{"compound": "intermediate of the gas-phase ligand exchange Mo(CH2CHCH2)Cp(CO)2 + AlCl3 → MoCpCl(CO)2 + Al(CH2CHCH2)Cl2", "system": "spin multiplicity 1, containing both the breaking and the forming bonds", "method": "ωB97M-V//ωB97X-D3(BJ)", "remark": "not checked against measurements", "enthalpy at 298 K with respect to the infinitely separated reactants [kJ/mol]": -45.5}
{"compound": "clean W(110)", "system": "reaction Mo(cht)(CO)3 → C10H7MoO3* + H* (by C-H scission; Mo(cht)(CO)3 = tricarbonyl(cycloheptatriene)molybdenum) at a full inhibitor layer of 3-hexyne (bound by hexyne → C6H9* + ½ H2; 3.4 per nm²), 1.48 nm² slab cell, gas phase at 10 Pa", "method": "transition-state theory on optB88-vdW//r²SCAN+rVV10", "remark": "not checked against measurements; assumes that the H is carried off; from a constrained structure, not a true saddle; the top may be a constrained point on the way into the layer; with estimated vibrations", "log10(r_net / s⁻¹) per site at 150 °C, competing reactions neglected": -37.8, "log10(r_net / s⁻¹) per site at 250 °C, competing reactions neglected": -31.4, "log10(r_net / s⁻¹) per site at 350 °C, competing reactions neglected": -27.1}
{"compound": "aqueous cleavage of the Si-O bond of SiF-O at a corner of the cage Si4O6, whose other corners bear H (a cluster model of SiO2) by HF2⁻", "system": "extra explicit waters: 3, etchant: 1 M, mechanism: associative", "method": "ωB97M-V/SMD//B3LYP-D4", "remark": "this method missed its lab check", "effective activation Gibbs energy at 25 °C (maximum rise above the lowest preceding minimum, reactants included) [kJ/mol]": 33.2, "log₁₀(k_TST/s⁻¹) per bond (25 °C, [etchant] = 1 M)": 7.0, "dilute-limit log k at 25 °C (k = second-order Eyring rate constant per bond in M⁻¹ s⁻¹)": 7.0}
{"compound": "P21/c monoclinic phase of Hf0.5Zr0.5O2 with Cr dopants at 12.5% of cation sites and charge-neutralizing O vacancies at 3.12% of sites", "system": "0 GPa, Hf14Zr14Cr4O62 quasirandom supercell, single configuration", "method": "r2SCAN", "remark": "not checked against measurements", "short lattice constant of the pseudocubic cell [Å]": 5.089, "second-longest pseudocubic lattice parameter [Å]": 5.185, "largest pseudocubic lattice parameter [Å]": 5.251}
{"compound": "InP", "system": "iron substitutional on indium", "method": "DD-RSH-CAM", "remark": "this method missed its lab check on levels", "ZPL energy for electron capture by the 0 charge state [eV]": 0.77, "structural relaxation energy after a defect of charge 0 captures an electron [eV]": 0.19, "mean phonon energy E_ph for capture of an electron by the 0 charge state [meV]": 35, "Huang–Rhys factor S (lower bound, electron capture, q = 0)": 5.4, "classical barrier for nonradiative electron capture in the 0 charge state [eV]": 0.47, "E_em (radiative e⁻ capture, initial charge 0) [eV]": 0.59}
{"compound": "the reaction Al(CH3)3* → Al(CH3)2* + CH3* on Al/Sc-terminated Al3Sc(111) precovered with 16.4 Al per nm²", "system": "1.16 nm² cell", "method": "harmonic transition-state theory on rev-vdW-DF2", "remark": "this method missed its lab check on clean surfaces' barriers; the surface itself rearranges; the layer rearranges into a lower form than its reference; an adsorbed state may be short-lived; only an estimate, as no saddle converged", "log10 of the backward rate constant in site⁻¹ s⁻¹ at 300 °C and unit coverages": 9.3}
{"compound": "otherwise H-passivated 4H-SiC(11-20)", "system": "reaction C2H4(g) → C2H4* (addition to dangling bonds; one C atom bonds to the bare site) at a bare Si atom, H on an adjacent C, 1.07 nm² surface cell", "method": "r²SCAN+rVV10", "ΔZPE of reaction (separated reactants → product) [eV]": 0.03}
{"compound": "cubic Cu", "space_group": "Fm-3m, #225", "system": "Be substituting for Cu at the (111) coherent twin boundary", "method": "PBEsol on r²SCAN geometries", "remark": "not checked against measurements", "ΔE_seg (site adjacent to the fault plane, nearest position, negative = segregation favored) [eV]": -0.030}
{"compound": "fcc Rh(111) with an ordered (1×1) O monolayer", "system": "primitive surface mesh", "method": "LAK + Boltzmann transport", "remark": "the same calculation in r2SCAN missed its lab check; the layer's order was imposed; the layer has no moiré or disorder to scatter from", "diffusivity of surface scattering, 1 - p (0 if perfectly specular)": 0.531, "surface-scattering contribution to the resistivity–thickness product per surface, thick-film limit [μΩ cm nm]": 2.75}
{"compound": "Al2O3 on cation-terminated In0.5Ga0.5As(001)", "system": "O vacancy (charge +2; 4.5 Å into the amorphous Al2O3 from the interface; nearest its centre are O at 1.6 Å, Al at 2.1 Å and Al at 2.2 Å) in a stack", "method": "PBEsol on HSE06 geometries", "remark": "atoms' shifts narrowly missed their lab check; one small model of the interface; the alloy is an ordered stand-in", "defect-induced O 1s BE shift in the initial-state approximation (one atom, 1.6 Å from the defect center) [eV]": 0.65, "defect-induced Al 2p BE shift in the initial-state approximation (one atom, 2.1 Å from the defect center) [eV]": 0.42, "defect-induced Al 2p BE shift in the initial-state approximation (one atom, 2.2 Å from the defect center) [eV]": 1.09, "defect-induced O 1s BE shift in the initial-state approximation (one atom, 2.5 Å from the defect center) [eV]": 1.47, "initial-state contribution to the defect-induced O 1s binding-energy shift ΔE_B of an individual atom 2.6 Å from the defect center (algebraically lower of 2 distinct shifts at that distance) [eV]": 0.88, "initial-state O 1s BE shift due to the defect for the atom with the higher of 2 distinct values 2.6 Å from its center [eV]": 1.17}
{"compound": "polar orthorhombic (Pca21) HfO2 with Zr on 75% of the cation sites", "system": "0 GPa, Zr24Hf8O64 quasirandom supercell, single configuration", "method": "r²SCAN+rVV10", "lattice parameter a [Å]": 5.260, "b [Å]": 5.050, "cell length c [Å]": 5.073}
{"compound": "substrate-free HfO2 film 5 cation layers thick, cut parallel to the (101) plane of the tetragonal P42/nmc crystal", "system": "hkl in the 3.6 × 3.6 × 5.2 Å cell setting, 6 H2O/45 Å² adsorbed on each face", "method": "r²SCAN+rVV10", "remark": "not checked against measurements", "separation of cation layers 1 and 2 (layer 1 outermost, mean of the two faces) [Å]": 2.966, "separation of cation layers 2 and 3 (layer 1 outermost, mean of the two faces) [Å]": 2.949}